{"formula": "La2YThN4", "sg": "P2/c", "xc": "r²SCAN", "mean atomic volume [Å³/atom]": 17}